Relaxed structures from a DFT study of the P vacancy at the In core of the Lomer edge dislocation in InP (F-43m)

They can include metastable forms and reference structures, such as a clean host or a free molecule. Learned potentials proposed many of the starting structures, and made any amorphous part.

The defect in the dipole's cell (In280P279, charge +1), relaxed in r2SCAN:
559
Lattice="20.6708 -20.9767 -2.0937 20.6722 20.9767 2.0832 0 0 16.707" pbc="T T T"
P 6.874 -5.384 -0.058
In 20.72 -18.785 -0.015
P 22.879 -17.271 -0.022
P 18.75 -17.224 -0.013
In 21.261 -12.773 -0.007
In 25.395 -12.784 -0.005
In 17.199 -12.645 -0.006
In 13.122 -12.449 -0.004
P 23.34 -11.255 -0.007
P 27.553 -11.331 -0.006
P 19.277 -11.206 -0.006
P 11.011 -11.098 -0.004
P 15.221 -11.096 -0.006
In 8.883 -6.891 -0.028
In 13.04 -6.893 -0.016
In 17.163 -6.835 -0.004
In 21.18 -6.736 -0.007
In 25.346 -6.727 -0.007
In 29.584 -6.639 -0.008
In 33.818 -6.639 -0.011
P 10.954 -5.514 -0.008
P 15.079 -5.44 -0.003
P 19.098 -5.228 -0.008
P 23.22 -5.224 -0.007
P 27.41 -5.172 -0.007
P 35.994 -5.17 -0.011
P 31.703 -5.054 -0.008
In 9.616 -1.278 -0.036
In 12.358 -1.262 -0.024
In 16.291 -0.852 -0.003
In 1.609 -0.827 -0.022
In 20.46 -0.773 -0.005
In 24.679 -0.741 -0.007
In 28.971 -0.651 -0.009
In 34.442 -0.651 -0.011
In 38.738 -0.746 -0.016
In 5.909 -0.569 0.394
P 20.246 -20.212 2.084
In 19.006 -15.75 2.077
In 23.136 -15.787 2.078
P 21.118 -14.26 2.077
P 25.281 -14.299 2.08
P 17.121 -14.086 2.08
In 19.284 -9.758 2.084
In 23.353 -9.751 2.082
In 27.545 -9.779 2.081
In 10.995 -9.678 2.074
In 15.192 -9.685 2.079
P 8.891 -8.307 2.065
P 13.094 -8.308 2.072
P 17.256 -8.258 2.083
P 21.299 -8.218 2.081
P 25.443 -8.248 2.081
P 29.623 -8.194 2.08
In 7.075 -4.061 2.074
In 10.988 -4.123 2.092
In 14.959 -4.02 2.083
In 18.88 -3.769 2.083
In 23.004 -3.739 2.082
In 27.258 -3.659 2.081
In 36.139 -3.661 2.079
In 31.699 -3.504 2.08
P 9.039 -2.561 2.094
P 12.945 -2.582 2.08
P 5.269 -2.301 2.115
P 16.768 -2.285 2.083
P 20.865 -2.227 2.082
P 25.039 -2.211 2.082
P 38.359 -2.208 2.077
P 29.365 -2.118 2.081
P 34.036 -2.116 2.078
In 13.551 2 2.087
In 4.241 2.197 2.092
In 17.831 2.173 2.083
In 22.011 2.203 2.082
In 26.107 2.24 2.081
In 37.297 2.244 2.075
In 29.927 2.75 2.079
In 33.48 2.752 2.08
P 11.054 3.256 2.101
P 6.486 3.632 2.093
P 15.584 3.608 2.082
P 19.853 3.707 2.082
P 23.987 3.753 2.082
P 27.816 4.058 2.08
P 35.589 4.064 2.077
P 31.703 4.464 2.079
In 8.95 8.04 2.092
In 13.108 8.03 2.087
In 17.322 8.169 2.084
In 21.455 8.189 2.082
In 25.507 8.312 2.082
In 29.581 8.517 2.078
P 11.03 9.626 2.087
P 15.171 9.637 2.085
P 19.372 9.704 2.085
P 23.434 9.759 2.079
P 27.479 9.863 2.079
In 25.52 14.12 2.118
In 17.379 14.245 2.079
In 21.524 14.21 2.085
P 19.509 15.75 2.079
P 23.587 15.721 2.063
In 8.586 2.099 2.156
In 23.793 17.171 4.14
In 20.709 -18.762 4.172
P 22.87 -17.26 4.171
P 18.735 -17.21 4.172
In 21.262 -12.782 4.171
In 25.393 -12.788 4.17
In 17.2 -12.649 4.17
In 13.123 -12.446 4.169
P 23.339 -11.258 4.169
P 27.551 -11.333 4.169
P 19.28 -11.21 4.171
P 11.013 -11.09 4.163
P 15.224 -11.095 4.167
In 8.941 -6.933 4.173
In 13.077 -6.917 4.171
In 17.176 -6.836 4.171
In 21.19 -6.74 4.17
In 25.35 -6.729 4.17
In 29.583 -6.64 4.169
In 33.812 -6.642 4.168
P 11.002 -5.536 4.175
P 6.924 -5.445 4.177
P 15.096 -5.437 4.171
P 19.112 -5.231 4.171
P 23.227 -5.226 4.17
P 27.412 -5.172 4.169
P 35.984 -5.173 4.167
P 31.699 -5.055 4.168
In 9.657 -1.213 4.178
In 12.393 -1.229 4.174
In 16.317 -0.854 4.174
In 1.581 -0.769 4.178
In 5.75 -0.834 4.21
In 20.471 -0.774 4.171
In 24.683 -0.74 4.17
In 38.711 -0.738 4.167
In 28.97 -0.65 4.169
In 34.429 -0.649 4.168
P 7.953 0.643 4.181
P 14.105 0.614 4.176
P 3.774 0.739 4.172
P 18.285 0.73 4.171
P 22.48 0.759 4.171
P 26.7 0.819 4.17
P 36.7 0.827 4.166
P 30.586 1.37 4.169
P 32.819 1.372 4.168
In 11.038 4.846 4.19
In 6.66 5.133 4.183
In 15.393 5.103 4.173
In 19.592 5.182 4.171
In 23.714 5.218 4.17
In 27.701 5.493 4.169
In 35.692 5.503 4.166
In 31.697 5.819 4.167
P 8.926 6.468 4.177
P 13.137 6.465 4.177
P 17.437 6.66 4.172
P 21.606 6.713 4.17
P 25.6 6.878 4.17
P 29.59 7.125 4.167
P 33.8 7.132 4.166
In 11.028 11.189 4.174
In 15.178 11.191 4.171
In 19.355 11.204 4.175
In 23.415 11.194 4.173
In 27.499 11.255 4.174
P 17.279 12.725 4.169
P 21.406 12.739 4.176
P 25.443 12.687 4.186
P 13.105 12.783 4.172
In 19.71 17.227 4.171
P 21.847 18.753 4.177
P 20.246 -20.212 6.259
In 23.135 -15.787 6.263
In 19.004 -15.747 6.265
P 21.117 -14.259 6.265
P 25.28 -14.299 6.259
P 17.119 -14.081 6.264
In 19.288 -9.758 6.259
In 23.356 -9.753 6.258
In 27.546 -9.78 6.257
In 11.016 -9.701 6.262
In 15.207 -9.695 6.26
P 8.914 -8.335 6.263
P 13.11 -8.323 6.261
P 17.262 -8.257 6.26
P 21.303 -8.219 6.259
P 25.445 -8.249 6.258
P 29.623 -8.195 6.257
In 11.01 -4.127 6.262
In 7.073 -4.029 6.263
In 14.973 -4.023 6.261
In 18.89 -3.771 6.26
In 23.009 -3.741 6.259
In 27.26 -3.66 6.258
In 36.133 -3.662 6.256
In 31.697 -3.505 6.257
P 9.063 -2.566 6.262
P 12.964 -2.582 6.262
P 5.26 -2.293 6.264
P 16.78 -2.286 6.261
P 20.873 -2.227 6.26
P 25.042 -2.211 6.259
P 38.352 -2.208 6.255
P 29.366 -2.118 6.258
P 34.032 -2.116 6.256
In 8.524 2.041 6.263
In 13.543 2.011 6.261
In 4.229 2.195 6.264
In 17.832 2.174 6.26
In 22.011 2.203 6.259
In 26.106 2.241 6.259
In 37.288 2.251 6.256
In 29.925 2.751 6.257
In 33.477 2.755 6.256
P 11.03 3.231 6.263
P 6.47 3.63 6.263
P 15.585 3.611 6.261
P 19.854 3.708 6.26
P 23.987 3.753 6.259
P 27.815 4.059 6.258
P 35.582 4.072 6.258
P 31.699 4.466 6.256
In 8.947 8.038 6.262
In 13.111 8.035 6.261
In 17.322 8.168 6.262
In 21.453 8.184 6.261
In 25.51 8.309 6.259
In 29.59 8.513 6.258
P 11.029 9.625 6.262
P 15.174 9.641 6.26
P 19.373 9.703 6.263
P 23.434 9.752 6.262
P 27.486 9.856 6.262
In 25.526 14.121 6.259
In 17.368 14.24 6.261
In 21.522 14.223 6.257
P 19.492 15.747 6.261
P 23.602 15.742 6.256
In 21.261 -12.772 8.35
In 25.395 -12.784 8.345
P 23.341 -11.254 8.348
P 27.553 -11.331 8.346
In 21.19 -6.741 8.348
In 25.351 -6.729 8.347
In 29.583 -6.64 8.346
In 33.811 -6.642 8.345
P 11.002 -5.536 8.349
P 6.924 -5.445 8.348
P 19.112 -5.231 8.349
P 23.227 -5.226 8.348
P 27.412 -5.172 8.346
P 35.984 -5.173 8.345
P 31.699 -5.055 8.345
In 9.657 -1.213 8.346
In 16.317 -0.854 8.348
In 5.75 -0.834 8.317
In 20.471 -0.774 8.348
In 24.683 -0.74 8.347
In 38.711 -0.738 8.344
In 28.97 -0.65 8.346
In 34.429 -0.649 8.345
P 7.952 0.643 8.345
P 14.105 0.614 8.347
P 18.285 0.731 8.349
P 22.48 0.759 8.348
P 26.701 0.819 8.347
P 36.7 0.826 8.345
P 30.586 1.37 8.346
P 32.819 1.373 8.345
In 11.038 4.847 8.335
In 6.66 5.134 8.344
In 19.591 5.179 8.349
In 23.715 5.217 8.348
In 27.703 5.493 8.347
In 35.69 5.509 8.347
In 31.702 5.817 8.346
P 8.926 6.468 8.349
P 13.137 6.466 8.347
P 21.605 6.709 8.349
P 25.601 6.876 8.347
P 29.596 7.122 8.346
P 33.798 7.142 8.346
In 11.027 11.188 8.35
In 19.358 11.209 8.349
In 23.419 11.202 8.347
In 27.496 11.263 8.346
P 17.275 12.722 8.35
P 21.41 12.749 8.348
P 25.443 12.704 8.346
In 19.707 17.233 8.349
In 23.814 17.198 8.347
P 21.846 18.755 8.348
In 20.72 -18.784 8.357
P 22.879 -17.271 8.363
P 18.75 -17.222 8.355
In 17.198 -12.643 8.353
In 13.122 -12.444 8.355
P 19.278 -11.204 8.35
P 11.012 -11.088 8.362
P 15.221 -11.092 8.356
In 8.941 -6.933 8.352
In 13.077 -6.917 8.352
In 17.176 -6.836 8.35
P 15.096 -5.437 8.352
In 12.393 -1.229 8.351
In 1.581 -0.769 8.351
P 3.774 0.739 8.357
In 15.392 5.102 8.35
P 17.436 6.658 8.35
In 15.175 11.188 8.35
P 13.103 12.781 8.35
P 20.291 -20.239 10.45
In 23.138 -15.776 10.443
In 19.008 -15.745 10.439
P 21.119 -14.254 10.439
P 25.286 -14.296 10.434
P 17.121 -14.084 10.44
In 19.283 -9.754 10.438
In 27.547 -9.779 10.434
In 15.191 -9.683 10.445
In 23.355 -9.75 10.437
P 17.255 -8.256 10.439
P 21.3 -8.216 10.439
P 25.444 -8.248 10.436
P 29.623 -8.194 10.435
In 10.988 -4.123 10.432
In 14.959 -4.021 10.441
In 18.88 -3.769 10.437
In 23.004 -3.74 10.436
In 27.259 -3.66 10.434
In 36.138 -3.661 10.433
In 31.699 -3.504 10.434
P 9.039 -2.561 10.43
P 12.945 -2.582 10.445
P 5.269 -2.301 10.412
P 16.768 -2.285 10.439
P 20.865 -2.227 10.437
P 25.039 -2.212 10.436
P 38.359 -2.208 10.433
P 29.366 -2.118 10.435
P 34.036 -2.116 10.434
In 13.55 2 10.436
In 8.586 2.099 10.37
In 4.241 2.198 10.436
In 17.831 2.173 10.438
In 22.011 2.202 10.437
In 26.107 2.24 10.436
In 37.297 2.247 10.435
In 29.928 2.75 10.435
In 33.48 2.753 10.435
P 11.054 3.256 10.424
P 6.485 3.632 10.434
P 15.583 3.608 10.441
P 19.853 3.706 10.439
P 23.987 3.752 10.437
P 27.817 4.058 10.435
P 35.588 4.067 10.434
P 31.703 4.465 10.435
In 8.95 8.04 10.434
In 13.108 8.03 10.438
In 17.321 8.169 10.437
In 21.453 8.185 10.435
In 25.509 8.31 10.435
In 29.589 8.514 10.434
P 11.03 9.626 10.438
P 15.171 9.638 10.439
P 19.372 9.704 10.435
P 23.433 9.753 10.432
P 27.486 9.857 10.431
In 25.526 14.121 10.434
In 17.368 14.24 10.438
In 21.522 14.223 10.439
P 19.492 15.747 10.436
P 23.602 15.742 10.439
In 10.995 -9.677 10.451
P 8.891 -8.306 10.461
P 13.093 -8.306 10.452
In 7.075 -4.061 10.451
In 5.909 -0.569 12.133
In 20.73 -18.77 12.525
P 22.896 -17.272 12.524
P 18.753 -17.22 12.525
In 21.261 -12.77 12.525
In 25.399 -12.784 12.524
In 17.199 -12.644 12.527
In 13.123 -12.448 12.527
P 23.343 -11.256 12.524
P 27.555 -11.33 12.523
P 19.277 -11.204 12.526
P 11.011 -11.097 12.529
P 15.221 -11.095 12.528
In 13.04 -6.891 12.54
In 17.162 -6.834 12.527
In 21.18 -6.735 12.527
In 25.347 -6.727 12.524
In 29.584 -6.639 12.523
In 33.818 -6.64 12.524
P 10.953 -5.513 12.533
P 15.079 -5.439 12.527
P 19.098 -5.228 12.528
P 23.22 -5.224 12.525
P 27.411 -5.171 12.523
P 35.994 -5.171 12.523
P 31.703 -5.055 12.522
In 12.358 -1.263 12.549
In 16.291 -0.852 12.525
In 20.459 -0.774 12.525
In 24.679 -0.741 12.524
In 28.971 -0.651 12.524
In 34.442 -0.65 12.523
In 38.738 -0.745 12.526
P 14.061 0.594 12.53
P 8.076 0.722 12.486
P 18.267 0.724 12.527
P 22.472 0.755 12.526
P 26.699 0.817 12.525
P 36.721 0.817 12.524
P 30.591 1.366 12.522
P 32.825 1.369 12.523
In 11.032 4.846 12.52
In 6.671 5.144 12.511
In 15.392 5.104 12.526
In 19.591 5.183 12.526
In 23.714 5.218 12.524
In 27.701 5.493 12.523
In 35.693 5.504 12.522
In 31.698 5.819 12.523
P 8.931 6.475 12.524
P 13.134 6.462 12.526
P 17.436 6.66 12.526
P 21.605 6.713 12.526
P 25.6 6.878 12.523
P 29.591 7.125 12.524
P 33.8 7.133 12.523
In 11.028 11.189 12.528
In 15.176 11.189 12.528
In 19.355 11.205 12.523
In 23.415 11.195 12.521
In 27.499 11.256 12.519
P 17.277 12.724 12.529
P 21.406 12.739 12.52
P 25.443 12.687 12.507
P 13.104 12.782 12.529
In 19.71 17.227 12.526
P 21.847 18.753 12.519
In 8.882 -6.89 12.555
P 6.873 -5.383 12.584
In 9.616 -1.278 12.561
In 1.609 -0.827 12.551
P 3.814 0.704 12.577
In 23.793 17.171 12.555
P 20.292 -20.24 14.599
In 23.138 -15.776 14.606
In 19.008 -15.745 14.612
P 21.118 -14.254 14.611
P 25.286 -14.296 14.613
P 17.121 -14.084 14.614
In 19.283 -9.754 14.614
In 27.546 -9.779 14.613
In 10.999 -9.692 14.616
In 15.194 -9.686 14.615
In 23.354 -9.75 14.612
P 8.895 -8.33 14.616
P 13.093 -8.315 14.615
P 17.255 -8.256 14.615
P 21.299 -8.217 14.613
P 25.444 -8.248 14.612
P 29.623 -8.194 14.611
In 10.753 -4.106 14.617
In 14.889 -4.031 14.616
In 6.491 -3.832 14.616
In 18.84 -3.763 14.614
In 22.989 -3.737 14.613
In 27.257 -3.659 14.612
In 36.19 -3.66 14.609
In 31.713 -3.507 14.611
P 12.819 -2.664 14.616
P 8.719 -2.545 14.616
P 16.705 -2.294 14.615
P 20.839 -2.231 14.614
P 25.03 -2.214 14.612
P 38.454 -2.232 14.609
P 29.37 -2.12 14.611
P 34.069 -2.124 14.61
In 13.543 2.003 14.615
In 8.552 2.112 14.617
In 4.285 2.222 14.618
In 17.827 2.174 14.614
In 22.009 2.203 14.613
In 26.106 2.24 14.612
In 37.301 2.248 14.609
In 29.929 2.749 14.611
In 33.482 2.753 14.61
P 11.035 3.252 14.616
P 15.578 3.608 14.615
P 6.491 3.663 14.617
P 19.85 3.706 14.614
P 23.986 3.752 14.613
P 27.818 4.057 14.611
P 35.591 4.065 14.61
P 31.703 4.464 14.61
In 8.949 8.04 14.617
In 13.108 8.029 14.616
In 17.322 8.169 14.614
In 21.455 8.189 14.614
In 25.507 8.312 14.611
In 29.581 8.517 14.613
P 11.03 9.625 14.616
P 15.171 9.637 14.615
P 19.372 9.704 14.612
P 23.434 9.759 14.614
P 27.479 9.863 14.614
In 25.52 14.12 14.575
In 17.379 14.245 14.619
In 21.523 14.21 14.611
P 19.509 15.749 14.618
P 23.586 15.721 14.632
P 14.061 0.594 16.7
P 3.813 0.704 16.658
P 8.076 0.722 16.748
P 18.267 0.725 16.701
P 22.473 0.756 16.7
P 26.699 0.817 16.7
P 36.721 0.816 16.693
P 30.59 1.366 16.699
P 32.825 1.369 16.698
In 11.032 4.846 16.712
In 6.671 5.144 16.723
In 15.392 5.104 16.703
In 19.591 5.182 16.702
In 23.714 5.219 16.701
In 27.699 5.492 16.699
In 35.693 5.504 16.698
In 31.698 5.818 16.698
P 8.931 6.475 16.708
P 13.134 6.462 16.705
P 17.436 6.66 16.702
P 21.605 6.713 16.701
P 25.599 6.879 16.7
P 29.59 7.122 16.699
P 33.799 7.133 16.698
In 11.028 11.188 16.705
In 15.176 11.188 16.703
In 19.357 11.203 16.702
In 23.431 11.212 16.701
In 27.474 11.271 16.7
P 17.278 12.721 16.703
P 21.406 12.737 16.701
P 25.438 12.73 16.7
P 13.105 12.781 16.704
In 19.854 17.225 16.702
In 24.219 17.156 16.701
P 22.115 18.648 16.701
